First-principles data

Compound & Symmetry & Functional & Remark & Result \\
\hline
NaCdF3 & R3c & B3PW91 & - & calculated energy gap 5.74 eV \\
CAsF5N2OSe2 & P2_1/c & SevenNet-0+D3(BJ) (machine-learned potential) & without LO-TO splitting & maximum zone-center phonon frequency (no LO-TO splitting) 1437 cm-1 \\